{"formula": "Ni2CrRuO6", "sg": "R-3", "xc": "r2SCAN+U", "G-modulus [GPa]": 110, "elastic modulus [GPa]": 279}
{"formula": "Na7TaO6", "sg": "R3", "xc": "DFT (r2SCAN)", "G-modulus [GPa]": 15, "elastic modulus [GPa]": 41}